Computed values

HSE06 predicts that interstitial O in amorphous InGaZnO4 (cooled at 270 K/ps) (at a site where it rests at charge 0 as a peroxide ion, with O bonded to Zn at 2.02 Å, Ga at 2.06 Å, and O bonded to Ga at 1.98 Å, Zn at 2.03 Å) (remark: a learned potential made the glass; not checked against measurements, and a related check on crystals missed; a single hole may be bound too weakly; one site in one model; includes a lasting rearrangement of the glass) has an effective correlation energy U of -0.25 eV.
rev-vdW-DF2//r2SCAN+rVV10 gives the reaction O-H* + Mo(PhEt)2 → O-Mo(PhEt)(PhEt·H)* (Mo(PhEt)2 = bis(ethylbenzene)molybdenum) on OH-terminated amorphous SiO2 (4.1 OH nm⁻²) (supercell area of 1.45 nm²) (remark: not checked against measurements; one patch of a glass that a learned potential made; the slab has a lower form) a reaction energy (from the separated reactants to the adsorbed products, with the surface annealed) of -1.01 eV.
a mean-field microkinetic model on r2SCAN+rVV10//rev-vdW-DF2 (worse than guessing on published processes) predicts that thermal atomic layer deposition of CoSi2 from Co(CH2CHCH2)(CO)3 followed by SiH2Cl2 on the Si-terminated CoSi2(111) surface (doses: 10 Pa for 2 s then 100 Pa for 10 s, with 5 s purges) (remark: this model missed its lab check; growth from the precursor alone may be false; the model has no sink for the precursor's carbon, so any that stays limits growth; saturation is unsure, as dense layers rebuild the surface; no growth of CoSi2, with solid C favoured; that may be false, as this functional puts deposition too far uphill; not yet steady; may be a numerical spike; a gap in growth may be false, as a full layer can jam in the model) has a net Co growth per cycle (300 °C) of 0.10 atoms/nm² and a net Si growth per cycle (300 °C) of 0.027 atoms/nm².
RPBE//rev-vdW-DF2 gives an atomic Cl overlayer on CsCl-type RuSi(110) terminated by both Ru and Si (A = 0.97 nm²) (remark: not checked against measurements) a mean formation energy per adsorbate (1.0 per nm², against Cl2(g)) of -1.22 eV, a mean formation energy per adsorbate (3.1 per nm², against Cl2(g)) of -1.24 eV, a mean formation energy per adsorbate (4.1 per nm², against Cl2(g)) of -1.28 eV, a mean formation energy per adsorbate (5.1 per nm², against Cl2(g)) of -1.24 eV, a mean formation energy per adsorbate (6.2 per nm², against Cl2(g)) of -1.23 eV and a mean formation energy per adsorbate (7.2 per nm², against Cl2(g)) of -1.16 eV.
harmonic transition-state theory on r2SCAN+rVV10//rev-vdW-DF2 gives the reaction Ti(Cp)* + H* → Ti* + CpH* on N/Ti-terminated TiN(100) (remark: the same calculation in rev-vdW-DF2 missed its lab check on barriers) a log10 of the backward rate constant in s⁻¹ (300 °C, per site at unit coverages) of 13.1.
ωB97M-V//ωB97X-D3(BJ) gives the gas-phase dissociative electron attachment e⁻ + 1-C4F8 → CF2CFCF2CF2 + F⁻ (parent molecule: octafluoro-1-butene) (remark: not checked against measurements) a thermochemical threshold energy at 0 K of 2.04 eV.
r2SCAN+rVV10//rev-vdW-DF2 gives O* + HI* → I* + OH* on Rh(111) (remark: the same calculation in rev-vdW-DF2 missed its lab check; a lower minimum lies just before the saddle; the slab's lower magnetic state isn't used; the top lies below the separated reactants or products) an activation barrier from the separately adsorbed reactants of -0.09 eV.
rev-vdW-DF2//r2SCAN+rVV10 gives the removal of one surface atom as MgCl2(g) on initially bare MgO(100), after replacing 0.7 O per nm² by 2 Cl each (1.41 nm² cell) (remark: not checked against measurements; an upper bound) a removal energy (at the easiest site found, with any ligands taken from the surface) of 5.26 eV.
scalar-relativistic PBE0 predicts that an isolated system of one neutral hydrogen atom and one neutral palladium atom (lowest electronic state found, relative to the separated-atom limit) (remark: not checked against measurements) has an interaction energy (0.05 Å apart) of 8670.7 eV, an interaction energy (0.07 Å apart) of 5417.5 eV, an interaction energy (0.1 Å apart) of 3155.7 eV, an interaction energy (0.125 Å apart) of 2180.4 eV, an interaction energy (0.15 Å apart) of 1581.1 eV and an interaction energy (0.2 Å apart) of 927.9 eV.
optB88-vdW//rev-vdW-DF2 gives CH3NCCH2(a) → CH2CNCH2(a) + H(a) on the Si-terminated (111) face of NiSi2 (remark: the same calculation in rev-vdW-DF2 missed its lab check) an activation barrier from the adsorbed reactant of 1.16 eV and an energy of the transition state relative to the gas-phase reactant of -0.94 eV.
r2SCAN molecular dynamics gives the recoil ejection of H from the surface of molybdenum (110) (clean starting surface, added hydrogen coverage 4.8 nm⁻²) (H recoil perpendicular to and away from the surface, outermost site, 3 H–Mo surface bonds, cell area 0.84 nm², 0 K) (remark: not checked against measurements) an outward kinetic energy left to the H once it has escaped (estimated after a recoil of 3.246 eV) of 0.08 eV and an outward kinetic energy left to the H once it has escaped (estimated after a recoil of 4.709 eV) of 1.55 eV.
RPBE//rev-vdW-DF2 gives the reaction Al(CH3CH(CH2)CH3)2(N(CH3)2)* → Al(CH3CH(CH2)CH3)(N(CH3)2)* + CH3CH(CH2)CH3* on Al/Sc-terminated Al3Sc(111) an activation barrier from the adsorbed reactant of 0.55 eV and an energy of the transition state relative to the gas-phase reactant of 0.50 eV.
r2SCAN+rVV10 in VASP predicts that ScCp3 adsorbed on bare Cu(111) (1.14 intact molecules per nm²) (remark: this method missed its lab check; partly dissociated, with a bond stretched by over 18%) has an adsorption energy (negative if bound) of -1.32 eV.
RPBE gives the Al adatom on Al/Ni-terminated D513 Ni2Al3(01-11) (ideal cut, lowest-energy termination) (remark: not checked against measurements; this ideal face wouldn't be stable in equilibrium) an effective formation energy (against the bulk, stoichiometric crystal at 300 °C) of 0.27 eV.
HSE06-D3(BJ)//r2SCAN+rVV10 gives the reaction O-H* + SiMe3(NMe2) → O-SiMe3* + HNMe2 (SiMe3(NMe2) = (dimethylamino)trimethylsilane) on amino-functionalized HfO2(001) (monoclinic phase, μ-NH2 coverage 3.8/nm², μ-OH coverage 3.8/nm²) (supercell area of 1.06 nm²) (remark: r2SCAN+rVV10 missed its lab check on barriers; a lower path may exist; the slab has a lower form) an activation barrier (from the adsorbed state) of 2.20 eV and a transition-state energy (relative to the separated reactants) of 1.34 eV.
HSE06 on r2SCAN geometries gives a Ga atom (bonded to 4 O; 2.94 Å from the defect) at an O vacancy (charge 0; the missing O was bonded to 2 In and 1 Ga; nearest metals In at 1.5 Å, In at 1.6 Å, Ga at 2.9 Å, Ga at 3.1 Å and In at 3.4 Å) in a-In–Ga–Zn–O with cation ratio In:Ga:Zn = 3:1:2 (remark: such values missed their lab check; a learned potential made the glass; it may ionize in a larger cell; includes a lasting rearrangement of the glass) a quadrupole coupling C_Q of ⁷¹Ga of 16.8 MHz.
HSE06 on r2SCAN geometries predicts that an O atom (neighbours Zn at 1.92 Å (which has 5 O), In at 2.09 Å (6 O), In at 2.14 Å (5 O), Zn at 2.14 Å (5 O); 2.5 Å from the defect) at interstitial H (charge 0; as H on metal; nearest metals Zn at 1.7 Å, In at 2.2 Å, Zn at 2.3 Å, Zn at 2.7 Å and In at 3.2 Å) in amorphous In-Zn oxide (In:Zn = 1:2) (remark: a learned potential made the glass; the structure isn't a minimum in HSE06; this form is never the stable one in HSE06) has a net s spin on the atom (in its PAW sphere) of 0.002 electrons and a net p spin on the atom (in its PAW sphere) of 0.076 electrons.
r2SCAN+rVV10 predicts that the etch step (*Ge)2SiCl2 → the surface without it + SiCl2(g) (SiCl2 leaving; once the site has reacted with 1 Cl2; Ge in place of three of the site's Si neighbours) on Si(100) 2×1 with both atoms of every dimer bearing one Cl (cell area 1.18 nm²) (remark: includes the strain of a crowded layer; the saddle may be that of another motion) has a Si-Ge distance at the transition state (a bond that the reaction breaks, shorter of two) of 3.59 Å, a Si-Ge distance at the transition state (a bond that the reaction breaks, longer of two) of 4.39 Å and a lower bound on the transition state's imaginary frequency of 29 cm-1.
r²SCAN predicts that an O atom (bonded to 1 In and 2 Ga; 3.58 Å from the defect) at interstitial H (charge +1; as a hydroxyl; nearest metals Ga at 2.4 Å, Ga at 2.5 Å, Ga at 2.6 Å, Ga at 2.6 Å and In at 2.7 Å) in amorphous In-Ga-Zn oxide (In:Ga:Zn = 1:4:1) (remark: not checked against measurements; a learned potential made the glass; without the cell's charged background, about 0.2 eV higher per unit of positive charge; with the core hole its sign may differ) has an initial-state O 1s binding-energy shift (relative to its element's mean in the defect-free film) of 0.55 eV and an initial-state O 1s binding-energy shift (relative to the same atom without the defect) of 0.13 eV.
HSE06 gives N on O's site in amorphous In-Ga-Zn oxide (In:Ga:Zn = 1:1:4) (at an O site originally bonded to Zn at 1.87 Å, Zn at 1.92 Å, Zn at 1.93 Å, In at 2.24 Å) (remark: a learned potential made the glass; not checked against measurements, and a related check on crystals missed; one site in one model) a transition level above valence band (+1/-1) of 1.71 eV.
PBE0-D3(BJ)//ωB97X-D3(BJ) predicts that the gas-phase dissociative ionization e⁻ + c-Si5H10 → H9Si5⁺ (SMILES [SiH]1[SiH2][SiH2][SiH2][SiH2]1) + H + 2 e⁻ (parent molecule: cyclopentasilane) (remark: not checked against measurements) has a thermochemical threshold energy at 0 K of 10.20 eV.
RPBE//rev-vdW-DF2 gives CH3C(CH2)CC(CH2)CH3 on Ru(10-11) (remark: the same calculation in rev-vdW-DF2 missed its lab check) a formation energy (against CH4(g) and H2(g)) of 6.75 eV.
harmonic transition-state theory on RPBE//rev-vdW-DF2 gives TiI(ads) → Ti(ads) + I(ads) on γ-TiAl(110) (Al-terminated) (remark: may include the slab's own magnetism) a log10 of the forward rate constant in s⁻¹ (200 °C) of 3.1, a log10 of the forward rate constant in s⁻¹ (300 °C) of 4.7, a log10 of the forward rate constant in s⁻¹ (400 °C) of 5.8 and a log10 of the backward rate constant in s⁻¹ (300 °C, per site at unit coverages) of 12.3.
PBEsol gives Bi4Pt3La3 (I-43d) (after r2SCAN structural relaxation) (remark: without dispersion, so weakly bound layers or chains may lie too far apart) a ballistic conductance per area (across the (001) plane) of 0.199 ×10¹⁵ S/m², a ballistic conductance per area (across the (110) plane) of 0.186 ×10¹⁵ S/m² and a ballistic conductance per area (across the (111) plane) of 0.190 ×10¹⁵ S/m².